First-principles data

splitting of CF3C(O)CC(CF3)O* into co-products CC(CF3)O* and CF3CO* on the (0001) face of ruthenium / harmonic transition-state theory on optB88-vdW//rev-vdW-DF2 (remark: the same calculation in rev-vdW-DF2 missed its lab check on barriers) / log10 of the forward rate constant in s⁻¹ (200 °C): 5.9 / log10 of the forward rate constant in s⁻¹ (300 °C): 7.1 / log10 of the forward rate constant in s⁻¹ (400 °C): 8.0 / log10 of the backward rate constant in s⁻¹ (300 °C, per site at unit coverages): 5.1
reaction Rh(cod)(Cp)* + H* → Rh(cod)* + CpH* on Rh(211), cod: 1,5-cyclooctadiene / harmonic transition-state theory on r²SCAN+rVV10//rev-vdW-DF2 (remark: the same calculation in rev-vdW-DF2 missed its lab check on barriers; the saddle is only one stage's, and another may be higher; a lower path, on which other bonds change too, may exist; DFT didn't follow the whole path; the slab's lower magnetic state isn't used) / log10 of the forward rate constant in s⁻¹ (200 °C, per site at unit coverages): 1.5 / log10 of the forward rate constant in s⁻¹ (300 °C, per site at unit coverages): 3.6 / log10 of the forward rate constant in s⁻¹ (400 °C, per site at unit coverages): 5.0 / log10 of the backward rate constant in s⁻¹ (300 °C, per site at unit coverages): -6.7
reaction Mo(PhEt)* → Mo* + PhEt* on Mo(110) precovered with 8.0 O per nm², 1.12 nm² cell, PhEt: ethylbenzene / harmonic transition-state theory on RPBE//rev-vdW-DF2 (remark: only an estimate, as no saddle converged) / log10 of the forward rate constant in s⁻¹ (200 °C): -2.1 / log10 of the forward rate constant in s⁻¹ (300 °C): 0.7 / log10 of the forward rate constant in s⁻¹ (400 °C): 2.7
the reaction MoO2Cl2* + SiI3* → MoO2Cl* + SiClI3* on Si-terminated tetragonal MoSi2(112) / harmonic transition-state theory on RPBE//rev-vdW-DF2 (remark: close to its periodic image, so may depend on the cell's size; only an estimate, as no saddle converged) / log10 of the forward rate constant in s⁻¹ (200 °C, per site at unit coverages): -3.1 / log10 of the forward rate constant in s⁻¹ (300 °C, per site at unit coverages): -0.3 / log10 of the forward rate constant in s⁻¹ (400 °C, per site at unit coverages): 1.6
reaction Ti(N(CH3)2)2(NH2)* → Ti(N(CH3)2)(NH2)* + N(CH3)2* on N/Ti-terminated TiN(100) / harmonic transition-state theory on RPBE//rev-vdW-DF2 / log10 of the forward rate constant in s⁻¹ (200 °C): -3.2 / log10 of the forward rate constant in s⁻¹ (300 °C): -0.5 / log10 of the forward rate constant in s⁻¹ (400 °C): 1.4 / log10 of the backward rate constant in s⁻¹ (300 °C, per site at unit coverages): 3.9
reaction Ni(tmeda)* → Ni* + tmeda* on Ni/Si-terminated NiSi(111), tmeda: tetramethylethylenediamine / harmonic transition-state theory on r²SCAN+rVV10//rev-vdW-DF2 (remark: the same calculation in rev-vdW-DF2 missed its lab check on barriers) / log10 of the forward rate constant in s⁻¹ (200 °C): 3.4 / log10 of the forward rate constant in s⁻¹ (300 °C): 5.3 / log10 of the forward rate constant in s⁻¹ (400 °C): 6.6 / log10 of the backward rate constant in s⁻¹ (300 °C, per site at unit coverages): 9.7
NH* → H* + N* on Ir(111) / harmonic transition-state theory on rev-vdW-DF2 (remark: this method missed its lab check on barriers) / log10 of the forward rate constant in s⁻¹ (200 °C): 2.1 / log10 of the forward rate constant in s⁻¹ (300 °C): 4.1 / log10 of the forward rate constant in s⁻¹ (400 °C): 5.5 / log10 of the backward rate constant in s⁻¹ (300 °C, per site at unit coverages): 4.6
reaction Ti(CH3)CpCl2* + H* → TiCpCl2* + CH4* on Al-terminated γ-TiAl(110) / harmonic transition-state theory on optB88-vdW//rev-vdW-DF2 (remark: the same calculation in rev-vdW-DF2 missed its lab check on barriers; the barrier may be far too high, as the path may not begin at the reactant's lowest pose) / log10 of the forward rate constant in s⁻¹ (200 °C, per site at unit coverages): -2.6 / log10 of the forward rate constant in s⁻¹ (300 °C, per site at unit coverages): 0.2 / log10 of the forward rate constant in s⁻¹ (400 °C, per site at unit coverages): 2.2 / log10 of the backward rate constant in s⁻¹ (300 °C, per site at unit coverages): -7.7